crystal & system & functional & remark & result \\
\hline
atomic H on the Si-terminated tetragonal WSi2(112) surface & H coverage 1.2 atoms/nm², lowest-energy site & rev-vdW-DF2 & - & maximum atomic displacement d_max in the host 0.23 angstrom; energy penalty for host lattice deformation 0.05 eV \\
amorphous InGaZnO_x (In/Ga/Zn molar ratio 5/1/3) & O atom (neighbours Zn at 1.91 Å (which has 4 O), In at 2.10 Å (5 O), Zn at 2.19 Å (5 O), In at 2.34 Å (6 O)), non-defective cell, melt-quench realization 4, spectrum broadened by 1 eV, photon energies calibrated using the experimental ZnO peak & LAK with a full core hole on r2SCAN geometries & not checked against measurements; a learned potential made the glass & oxygen K-edge photoabsorption cross section at peak 1 of 4 0.87 Mb; O K-edge XANES peak height (absolute cross section, 2nd of 4 peaks) 0.64 Mb; O K-edge XANES peak cross-section (peak 3 of 4) 0.54 Mb; σ_abs at the 4th of 4 O K-edge maxima 0.48 Mb \\